Computed values

With DFT (PBEsol), we obtain for CaCu2O3 (space group Pmmn) (+1% biaxial strain in the (001) plane, other dimensions held) a density of states within about 0.4 eV of the Fermi level of 0.288 states/eV per atom, an energy relative to the unstrained cell of 1.838 meV/atom and a mean in-plane stress, positive in tension of 2.351 GPa. Calculations on Ge7Si2C3 (space group P3m1) with DFT (PBEsol) yield a density of states within about 0.4 eV of the Fermi level of 0.205 states/eV per atom. With DFT (PBEsol), we obtain for TaNb3N4 (space group P21/m) (at 3 GPa) a density of states within about 0.4 eV of the Fermi level of 0.385 states/eV per atom. Calculations on tantalum tungsten selenide (TaW₃Se₈) (space group P6̄m2) (-1.6% biaxial strain parallel to (0001)) with DFT (r2SCAN) yield a density of states within about 0.4 eV of the Fermi level of 0.228 states/eV per atom. Calculations on C₁₀H₄As₂S₂ (space group P2₁/c) with DFT-LDA yield a density of states within about 0.4 eV of the Fermi level of 0.110 states/eV per atom. With DFT (r2SCAN), we obtain for intermetallic Zr₂PdAuGa₂ (space group P3̄m1) (P3̄m1 chemical order, 38% hetero-pairs) a density of states within about 0.4 eV of the Fermi level of 0.583 states/eV per atom. With AM05, we obtain for intermetallic Au₆Sn₅ (space group C2/c) (-0.75% biaxial strain parallel to (001)) a density of states within about 0.4 eV of the Fermi level of 0.366 states/eV per atom. Calculations on Si₇C₆Ge (space group R3m) (pressurized to 2 GPa) with r²SCAN-L (remark: doubtful: the average over energy may be far from the value at the Fermi level itself, and can even change the other way) yield a density of states within about 0.4 eV of the Fermi level of 0.119 states/eV per atom. Calculations on intermetallic Ti₃RuZn₂ (space group P4/mmm) with r²SCAN-L yield a density of states within about 0.4 eV of the Fermi level of 0.620 states/eV per atom. With DFT (PBEsol), we obtain for copper chromium niobium sulfide (Cu₂Cr₃NbS₈) (space group R3̄m) a density of states within about 0.4 eV of the Fermi level of 0.353 states/eV per atom, a spin polarisation near the Fermi level of 14.34 %, a shear modulus (Hill average) of 39.83 GPa, a Young's modulus (Hill average) of 105.2 GPa, an elastic constant C11 of 169.1 GPa and an elastic constant C12 of 84.69 GPa. With DFT (PBEsol), we obtain for intermetallic HfPd₆Al (space group Cmmm) (P4/mmm ordered phase) a density of states within about 0.4 eV of the Fermi level of 0.478 states/eV per atom. Calculations on intermetallic NbWCu₂Al₄ (space group C222) (C222 ordered phase) with hybrid DFT (HSE06) yield a density of states within about 0.4 eV of the Fermi level of 0.415 states/eV per atom. Calculations on intermetallic Fe₂Ru₉Cu (space group P4/mmm) (-1.5% biaxial strain parallel to (001)) with v2-sregTM yield a density of states within about 0.4 eV of the Fermi level of 1.075 states/eV per atom, a spin polarisation near the Fermi level of -3.87 % and a largest spin moment on one atom of 1.595 μB. With HSE12s, we obtain for Ti10TaNb (space group C2/m) (+2.4% biaxial strain in the (001) plane) a density of states within about 0.4 eV of the Fermi level of 1.127 states/eV per atom. Calculations on Ta6NbWC4N4 (space group Fmm2) (+1% uniaxial strain along [010]) with HSE12 yield a density of states within about 0.4 eV of the Fermi level of 0.312 states/eV per atom. Calculations on Mg3CuTi4N8 (space group P1) (on the lattice of Mg3CdTi4N8) with vdW-DF2 yield a density of states within about 0.4 eV of the Fermi level of 0.327 states/eV per atom. With DFT-LDA, we obtain for strontium selenide (SrSe₂) (space group Pnma) (remark: doubtful: the k-mesh, or the interpolation on it, may be too coarse) a density of states within about 0.4 eV of the Fermi level of 0.057 states/eV per atom. With DFT (PBEsol), we obtain for CaPdGa (space group P21/c) (+2% biaxial strain in the (100) plane) a density of states within about 0.4 eV of the Fermi level of 0.419 states/eV per atom, an energy relative to the unstrained cell of 3.987 meV/atom and a mean in-plane stress, positive in tension of 1.521 GPa. Calculations on intermetallic Zr₄NiPd₃Bi₄ (space group Fmm2) with rev-vdW-DF2 yield a density of states within about 0.4 eV of the Fermi level of 0.765 states/eV per atom. Calculations on intermetallic Ni₂InSn₃ (space group P4₂/mcm) with AM05 yield a density of states within about 0.4 eV of the Fermi level of 0.371 states/eV per atom. With rev-vdW-DF2, we obtain for Pt₃Sn₂S₅Se₅ (space group P3m1) (pressurized to 2 GPa) a density of states within about 0.4 eV of the Fermi level of 0.185 states/eV per atom. Calculations on La3Te4 (space group I-43d) (+2% uniaxial strain along [110]) with HSE12 (remark: doubtful: the result may owe much to the strain of another method's geometry) yield a density of states within about 0.4 eV of the Fermi level of 0.581 states/eV per atom. Calculations on intermetallic VSn₄ (space group I4̄2m) with DFT-LDA yield a density of states within about 0.4 eV of the Fermi level of 0.733 states/eV per atom. Calculations on Al₃In₅N₄Sb₄ (space group R3m) with HSE03 yield a density of states within about 0.4 eV of the Fermi level of 0.281 states/eV per atom.